Computed values

Sn₂NiCu₅ in Pmm2, No. 25 by r²SCAN => mean bond length at the Ni site for 12-fold coordination 2.680 Å
Ni₂Cu₃Co₃ in P2/m, No. 10 by GGA-PBEsol => mean bond length at the Ni site for 12-fold coordination 2.478 Å, mean bond length at the Cu site for 12-fold coordination 2.480 Å
Ni₅Cu₂ in C2/m, No. 12 by r²SCAN => mean bond length at the Ni site for 12-fold coordination 2.476 Å
NiPt2Ag5 in Cmmm by r²SCAN => mean bond length at the Ni site for 12-fold coordination 2.799 Å
Pt₃Ni₃Co₄ in Cmmm, No. 65 by r²SCAN => mean bond length at the Ni site for 12-fold coordination 2.599 Å
Ni₂Co₃RuTa₂ in Cmmm, No. 65 by r²SCAN => mean bond length at the Ni site for 12-fold coordination 2.602 Å
Ni₄CuCo₃ in P2/m, No. 10 by GGA-PBEsol => mean bond length at the Ni site for 12-fold coordination 2.459 Å, mean bond length at the Cu site for 12-fold coordination 2.471 Å
Ag₂Cu₂PdNi₇ in P1, No. 1 by GGA-PBEsol => mean bond length at the Ni site for 12-fold coordination 2.561 Å
Ti3NiAl6 in Amm2 by r²SCAN => mean bond length at the Ni site for 12-fold coordination 2.713 Å
Ni₃CuCo₆Ru₆ in Fmm2, No. 42 by GGA-PBEsol => mean bond length at the Ni site for 12-fold coordination 2.536 Å
Sn₂Cu₂Pd₃Ni in Pmmm, No. 47 by r²SCAN => mean bond length at the Ni site for 12-fold coordination 2.752 Å
Pd₄NiCo₅Fe₂ in Cm, No. 8 by GGA-PBEsol => mean bond length at the Ni site for 12-fold coordination 2.556 Å, mean bond length at the Pd site for 12-fold coordination 2.596 Å
Pt₃NiCo₂Cr₂ in Fmmm, No. 69 by GGA-PBEsol (remark: doubtful) => mean bond length at the Ni site for 12-fold coordination 2.616 Å
Ni₃Co₂V in Cm, No. 8 by r²SCAN (remark: doubtful) => mean bond length at the Ni site for 12-fold coordination 2.490 Å, mean bond length at the Co site for 12-fold coordination 2.491 Å
Ni4PdAg3 in Fmmm by GGA-PBEsol => mean bond length at the Ni site for 12-fold coordination 2.655 Å
Fe3Ni4Pd in Cmmm by GGA-PBEsol => mean bond length at the Ni site for 12-fold coordination 2.519 Å
Pd₃Ni₂CoTi₆ in Cmmm, No. 65 by r²SCAN => mean bond length at the Ni site for 12-fold coordination 2.657 Å
Co21Ni2Pt in Immm by r²SCAN => mean bond length at the Ni site for 12-fold coordination 2.476 Å
Mo2WPt6CuNi2 in Cmmm by r²SCAN => mean bond length at the Ni site for 12-fold coordination 2.682 Å
Ni₃CoMn₄ in Fmm2, No. 42 by GGA-PBEsol (remark: not the ground state; doubtful) => mean bond length at the Ni site for 12-fold coordination 2.437 Å